When Ta3Nb2C5 (Immm) (+1.5% biaxial strain in the (010) plane) is calculated with PET-OMat-S (machine-learned potential), the elastic strain energy is 10.52 meV/atom and the average in-plane stress (tensile positive) is 9.588 GPa.
When tetragonal CuNi2Ru3 (P4mm) ((001) in-plane biaxial strain of -2.25%, no out-of-plane cell relaxation) is calculated with PET-OMAD-S (machine-learned potential), the elastic strain energy is 22.82 meV/atom and the average in-plane stress (tensile positive) is -14.25 GPa.
When rhombohedral graphite (C) (R-3m) (+2.4% [1-100] uniaxial strain, lateral dimensions fixed) is calculated with SCAN+rVV10, the elastic strain energy is 16.49 meV/atom and the uniaxial normal stress (compression negative) is 25.01 GPa.
When monoclinic V2TaHfC4 (C2/m) (+3% uniaxial deformation along [100]) is calculated with r²SCAN, the elastic strain energy is 13.88 meV/atom and the uniaxial normal stress (compression negative) is 14.49 GPa.
We ran SevenNet-l3i5 (machine-learned potential) on rhombohedral BiLuO2 (R-3m) (-1.5% uniaxial deformation along [0001]) and found that its elastic strain energy is 3.052 meV/atom and its uniaxial normal stress (compression negative) is -3.742 GPa.
We ran PET-OMat-S (machine-learned potential) on tetragonal Co4MoNb5 (P4/mmm) (-0.5% isotropic strain within the (001) plane) (remark: doubtful: it relaxed to a cell whose proportions differ from the given one's by over 8%) and found that its elastic strain energy is 0.498 meV/atom and its average in-plane stress (tensile positive) is -1.073 GPa.
When a nanosheet of WS2 (+1% equibiaxial in-plane strain) is calculated with Stillinger-Weber (force field), the elastic strain energy is 2.689 meV/atom and the avg. in-plane σ_2D (tension > 0) is 1.492 N/m.
When alpha-NbO2 (-1% isotropic strain within the (001) plane) is calculated with rev-vdW-DF2, the elastic strain energy is 2.434 meV/atom and the average in-plane stress (tensile positive) is -3.373 GPa.
We ran MACE-MPA-0 (machine-learned potential) on orthorhombic Al5Co4Ru (Cmmm) (-1.6% isotropic strain within the (001) plane) and found that its elastic strain energy is 6.393 meV/atom and its average in-plane stress (tensile positive) is -5.340 GPa.
When rhombohedral Zn4HgS2Te3 (R3m) (+1% isotropic strain within the (0001) plane) is calculated with Stillinger-Weber (force field), the elastic strain energy is 2.283 meV/atom and the average in-plane stress (tensile positive) is 1.377 GPa.
We ran PET-OMat-S (machine-learned potential) on HgGa4As4S (R3m) (+2.4% biaxial strain in the (10-10) plane, other dimensions held) and found that its elastic strain energy is 11.79 meV/atom and its average in-plane stress (tensile positive) is 3.061 GPa.
We ran GGA-PBEsol on polar orthorhombic ZrO2 (+3% isotropic strain within the (010) plane) (remark: doubtful: two programs disagree under PBEsol) and found that its elastic strain energy is 21.18 meV/atom.
When monoclinic Ag10AuPt (Cm) (+1.6% [010] uniaxial strain, lateral dimensions fixed) is calculated with PET-MAD-S 1.6 (machine-learned potential), the elastic strain energy is 2.068 meV/atom and the uniaxial normal stress (compression negative) is 2.364 GPa.
We ran rev-vdW-DF2 on rhombohedral SnSb2Te4 (R-3m) (-0.75% uniaxial deformation along [1-100]) and found that its elastic strain energy is 0.291 meV/atom and its uniaxial normal stress (compression negative) is -0.390 GPa.
We ran vdW-DF-cx on monoclinic In2Ge2O7 (-2.4% isotropic strain within the (100) plane) and found that its elastic strain energy is 7.518 meV/atom and its average in-plane stress (tensile positive) is -3.867 GPa.
We ran SevenNet-0 (machine-learned potential) on tetragonal Zn3La2Mg (P4/mmm) (+3% shear, axes [110] and [001]) and found that its elastic strain energy is 1.016 meV/atom and its shearing stress is 0.439 GPa.
We ran SevenNet-0 (machine-learned potential) on ErAl2 (Fd-3m) (+1.6% biaxial strain in the (001) plane) and found that its elastic strain energy is 3.722 meV/atom and its average in-plane stress (tensile positive) is 1.846 GPa.
When TiPt2S5Se (P3m1) (+2% biaxial strain in the (0001) plane, other dimensions held) is calculated with rev-vdW-DF2, the elastic strain energy is 9.198 meV/atom and the average in-plane stress (tensile positive) is 3.936 GPa.
We ran PET-MAD-S 1.6 (machine-learned potential) on La4Ir3Zn (Pmm2) (+1.5% uniaxial strain along [100]) and found that its elastic strain energy is 0.908 meV/atom and its uniaxial normal stress (compression negative) is 0.783 GPa.
When Sn3Ge12Pb (P3m1) (-1% uniaxial strain along [11-20]) is calculated with optPBE-vdW (remark: doubtful: the cell's symmetry or starting geometry may have kept it from a lower structure), the elastic strain energy is 0.379 meV/atom and the uniaxial normal stress (compression negative) is -0.562 GPa.
We ran PET-OMAD-S (machine-learned potential) on tetragonal TiHfGe (P4/nmm) ((110) in-plane biaxial strain of +3%, no out-of-plane cell relaxation) and found that its elastic strain energy is 28.54 meV/atom and its average in-plane stress (tensile positive) is 8.290 GPa.
We ran rev-vdW-DF2 on Ca2LaInS4 (P2/m) (+2.4% biaxial strain in the (001) plane) and found that its elastic strain energy is 6.095 meV/atom and its average in-plane stress (tensile positive) is 1.615 GPa.
We ran r²SCAN on HfZrPt2Pd4 (P4/mmm) (+0.8% biaxial strain in the (110) plane) and found that its elastic strain energy is 1.855 meV/atom and its average in-plane stress (tensile positive) is 2.263 GPa.
When C10H14O4Pt (P-1) (-0.5% biaxial strain in the (001) plane) is calculated with rVV10, the elastic strain energy is 0.049 meV/atom and the average in-plane stress (tensile positive) is -0.165 GPa.